First-principles data

formula & space group & case & functional & remark & result \\
\hline
hafnium zirconate (HfZrO4) & Pc, #7 & (Sc(Hf) + Sc(Hf)) complex, polar orthorhombic phase, Hf and Zr in alternate (001) planes, charge -1, spin 1/2, about C1 symmetry, nucleus: Sc with 7 O at 2.11 to 2.31 Å, part of the defect, 2.15 Å from the atom with the most spin & r²SCAN on HSE06 geometries & not checked against measurements; this charge is never the stable one; the sign means little, as η is near 1 & scandium-45 quadrupole coupling constant (QCC) -9.64 MHz \\
Ga vacancy near the interface of Al2O3 on In0.5Ga0.5As(001) with As surface termination & - & 5.4 Å into the In0.5Ga0.5As from interface 1, the upper As-terminated (001) face of In0.5Ga0.5As against Al2O3, at a site bonded to 4 As & DFT-HSE06 & one site in one model & total spin magnetization in charge state -1 0.00 μB; d_min(As–As) across the vacancy, q = -1 2.58 Å \\
polar o-Hf0.5Zr0.5O2 with 12.5% of the cations replaced by Ga and 3.12% of the O sites left vacant as compensation & - & (111) film at 0% biaxial strain, one quasi-random Hf14Zr14Ga4O62 cell, lowest unconstrained path found for polarization reversal in 32 formula units & HSE06 on r²SCAN+rVV10 geometries & - & calculated band gap (at the transition state) 5.1 eV \\
amorphous In-Ga-Zn-O (In:Ga:Zn = 5:1:3) & - & O atom (neighbours In at 2.06 Å (which has 4 O), In at 2.21 Å (6 O), In at 2.24 Å (5 O), In at 2.25 Å (6 O); 2.52 Å from the defect) at an O vacancy (charge +2; the missing O was bonded to 3 In and 1 Zn; nearest metals Zn at 2.2 Å, In at 2.4 Å, In at 2.5 Å, In at 2.6 Å and In at 3.0 Å) & DFT-r2SCAN & such values missed their lab check; a learned potential made the glass & nuclear quadrupole coupling constant C_Q of ¹⁷O -1.87 MHz; quadrupolar asymmetry 0.65 \\
sapphire (aluminum(III) oxide) & - & (O(i) + Ga(Al)) complex, charge +1, spin 1/2, about C1 symmetry, nucleus: O with 3 Al at 1.87 to 1.99 Å and 1 Ga at 1.90 Å, 2.36 Å from the atom with the most spin & r²SCAN on HSE06 geometries & - & e²qQ/h for ¹⁷O -2.64 MHz; spin-up minus spin-down electron count in the atom's Voronoi cell 0.038 electrons \\
H-covered AlN(000-1) & - & reaction GaH(g) + H* → GaH2* (insertion in a surface bond) at a surface N atom, H on three top atoms in four, 1.00 nm² cell & transition-state theory on RPBE//r²SCAN+rVV10 & not checked against measurements & log rate (base 10, s⁻¹ per free site) with the gas at 1 Torr as the initial state, at 1100 °C 1.7; log rate (base 10, s⁻¹ per free site) with the gas at 1 Torr as the initial state, at 1350 °C 2.0; log rate (base 10, s⁻¹ per free site) with the gas at 1 Torr as the initial state, at 1600 °C 2.3; log10[k(1100 °C)/s⁻¹], starting from the adsorbed state 9.0; log10[k(1350 °C)/s⁻¹], starting from the adsorbed state 9.7; log10[k(1600 °C)/s⁻¹], starting from the adsorbed state 10.2 \\
elemental silicon (Si) & - & (Sb(Si) + Bi(Si)) complex, net spin 0 μB at charge +2 and 1 μB at charge +1 & DD-r²SCAN & the pair isn't bound at some charges; such values missed their lab check & vertical emission energy for radiative electron capture at charge state +2 0.39 eV; optical ionization energy (vertical) for electron detrapping from charge +1 0.45 eV; E_em for hole capture at q = +1 (vertical, if radiative) 0.70 eV; vertical optical transition energy for hole ionization at q = +2 0.76 eV \\
HfSiO4 glass & - & reaction Hf-O + H2S → Hf-SH + H-O of one molecule with one Hf-O bond, mean over 3 typical bonds & r²SCAN+rVV10 & this method missed its lab check on reaction energies; a learned potential made the glass; the search is unsure in glasses with a metal; many such bonds gave no path; at some sites the attacked bond doesn't fully break; at some sites it includes a lasting rearrangement of the glass & Δ_rE relative to the infinitely separated molecule and glass, negative if exoergic 0.78 eV \\
a-In-Ga-O (cation ratio In:Ga = 1:2) & - & Ga atom (neighbours O at 1.88, 1.89, 1.93 and 2.16 Å; H at 1.61 Å; nearest metal In at 2.99 Å; 1.61 Å from the defect) at an O vacancy holding two H (charge 0; as two H on metals; the missing O was bonded to 3 Ga; nearest metals Ga at 1.9 Å, Ga at 2.3 Å, Ga at 2.7 Å, Ga at 3.0 Å and Ga at 3.3 Å) & DFT-r2SCAN & such values missed their lab check; a learned potential made the glass; includes a lasting rearrangement of the glass & gallium-71 quadrupolar coupling C_Q -18.5 MHz; quadrupolar asymmetry 0.55 \\
the aqueous cleavage of the Si-Si bond of Si(SiH3)2F-SiH3 (a cluster model of silicon) by acid hydrolysis with H3O⁺ & - & 3 further explicit waters, etchant at 1 mol/L, associative path & PBE0-D3(BJ)/SMD//B3LYP-D4 & this method missed its lab check; probably too high, as the hydronium must stay beside the bond & ΔG‡ at 25 °C (maximum rise in G from the reactants or any prior minimum) 163.7 kJ mol⁻¹; base-10 logarithm of the per-bond Eyring rate in s⁻¹ at 25 °C and an etchant concentration of 1 mol L⁻¹ -15.9 \\
a-In-Zn-O (cation ratio In:Zn = 5:1) & - & Zn atom (bonded to 4 O at 1.90 to 2.11 Å), defect-free, quenched sample 6 & HSE06 on r²SCAN geometries & such values missed their lab check; a learned potential made the glass & ⁶⁷Zn NMR quadrupolar coupling parameter C_Q 23.1 MHz \\
tetragonal Ta4N3 & I4/mmm, #139 & point defect Zn(Ta), vacancy-ordered rock-salt structure, the lowest of the inequivalent sites & PBEsol on r²SCAN geometries & not checked against measurements & heat of solution of zinc (references: bulk Zn and bulk Ta) 2.02 eV \\
wurtzite ZnO(10-10) fluorinated to 11.9 F/nm² & - & Al atom (in AlCl2; bonded to 2 Cl, and to F and O of the surface) of reacted AlCl3 (split into AlCl2 (on F and O) and Cl (on Zn)), coverage 0.75 per nm² & HSE06 ΔSCF on r²SCAN+rVV10 geometries & not checked against measurements; the surface is metastable, as it has a lower form; other products may be lower & Al 2p3/2 BE shift from Al with 3 bonded Cl neighbors in AlCl3 vapor -1.29 eV \\
4H-SiC(000-1), with one H on each top C atom, after replacing 12.2 H per nm² by Br & - & 0.98 nm² cell & RPBE//r²SCAN+rVV10 & a rebuilt layer, which a real surface needn't reach; on the hexagonally stacked one of this polytype's two terraces; r2SCAN+rVV10 missed its lab check on level shifts & surface-modification-induced change in vacuum level relative to the electrostatic potential at the slab center 2.15 eV \\
[Cr(SO4)2(H2O)4]- (solvent: water) & - & octahedral, quartet, ligand bound by 2 sulfuryl O; ligand, in any protonation state: sulfate & B3LYP-D4/C-PCM with no outer waters & - & harmonic wavenumber of the highest-frequency mode 3772 1/cm \\
O vacancy near the interface of SiO2 on Si-strained Si0.75Ge0.25(110) & - & 0.3 Å into the amorphous SiO2 from interface 1, at a site bonded to 2 Si & DFT-r2SCAN & one site in one model; one charge is only metastable; includes a wider rearrangement of the stack; the same calculation in HSE06 missed its lab check & Fermi level position above the Si0.75Ge0.25 VBM where the stable charge state changes between 0 and -1 2.21 eV; Fermi level position above the Si0.75Ge0.25 VBM where the stable charge state changes between 0 and -2 1.46 eV; Fermi level position above the Si0.75Ge0.25 VBM where the stable charge state changes between -1 and -2 0.71 eV \\
one S atom on free-standing monolayer h-BN with a single B vacancy whose 3 rim atoms are replaced by O & - & - & HSE06-D3(BJ) on r²SCAN+rVV10 geometries & r2SCAN+rVV10 missed the one such barrier measured; bonds of the sheet break open; partly strain, at r2SCAN+rVV10's lattice constant & transition-state energy E_TS for penetration (isolated-atom reference) 1.73 eV; energy relative to an adatom on the pristine sheet, at the transition state for passing through 2.50 eV \\
WC & P-6m2 & Fe migration by the vacancy mechanism, on W's site, paired with a vacancy of W & DFT-r2SCAN & not checked against measurements; activation energies built on it missed their lab check & activation energy for migration within the (001) plane 3.51 eV; upper-bound activation energy for migration in three dimensions 4.16 eV; energy of the highest solute–vacancy exchange transition state above the lowest-energy solute–vacancy pair 2.15 eV \\
a single Re adatom on Ir(100) & - & - & transition-state theory on PBEsol with r²SCAN+rVV10's prefactor & the same calculation in r2SCAN+rVV10 missed its lab check on barriers & hopping rate per path in the easiest direction at 25 °C 6.4e-16 s⁻¹; hopping rate per path in the easiest direction at 100 °C 2.3e-10 s⁻¹; hopping rate per path in the easiest direction at 250 °C 0.00049 s⁻¹; hopping rate per path in the easiest direction at 400 °C 1.6 s⁻¹ \\
bond scission of adsorbed CHCHCHCHCHCHO that gives CHCHCCHCHCHO* and H* on rhodium (100) & - & - & optB88-vdW//rev-vdW-DF2 & the same calculation in rev-vdW-DF2 missed its lab check & activation energy from the adsorbed reactant 0.60 eV \\
In2O3 (Ia-3) with Hf on 1.56% of the In sites (4.8×10²⁰ cm⁻³) & - & periodic array of neutral dopants, site beside 6 O, at the undoped r2SCAN lattice, site symmetry 2 & DFT-r2SCAN & not checked against measurements; another form is close in energy, and other methods may prefer it & average first-shell distance around hafnium 2.099 Å; shortest distance from Hf to an atom in its first coordination shell 2.051 Å; maximum Hf–ligand bond length 2.171 Å; off-site displacement of the hafnium atom 0.00 Å; average bond length of the replaced host atom before doping 2.189 Å; mean stress-free linear lattice strain 0.052 % \\
interstitial H near the interface of HfO2/SiO2 on Si(110) & - & 0.6 Å into the Si from interface 1, the upper (110) face of Si against SiO2, bonded to 1 Si at charge +1, bonded to 1 Si at charge -1 & DFT-r2SCAN & one site in one model; a metastable level in HSE06; its depth differs with its charge; the same calculation in HSE06 missed its lab check & (0/-1) charge transition level above the Si VBM 0.40 eV \\
cubic cobalt monosilicide (CoSi) & P213, #198 & freestanding 3.07-nm-thick (100)-oriented thin film, 56 atomic layers, both faces Co/Si-terminated and cut 1.32 Å above the next Co/Si layer, 300 K, current along the less conductive in-plane <100> axis, by projection on atomic spheres & DFT-r2SCAN & magnetic here, unlike the bulk, perhaps spuriously; functionals differ widely on its moments & layer-resolved ballistic conductance fraction (layer 13 from the top, Si plane) 0.1 %; layer-resolved ballistic conductance fraction (layer 14 from the top, Co plane) 1.5 %; layer-resolved ballistic conductance fraction (layer 15 from the top, Co plane) 1.6 %; layer-resolved ballistic conductance fraction (layer 16 from the top, Si plane) 0.1 %; layer-resolved ballistic conductance fraction (layer 17 from the top, Si plane) 0.1 %; layer-resolved ballistic conductance fraction (layer 18 from the top, Co plane) 1.8 % \\
monoclinic hafnium(IV) oxide & - & (N(O) + Ca(Hf)) complex, charge +3, on the O site with 3 Hf at 2.04 to 2.14 Å, atom: N with 3 O at 1.40 to 1.46 Å and 3 Hf at 2.61 to 2.69 Å, part of the defect & DFT-r2SCAN & - & ground-state Bader charge of N 0.38 e \\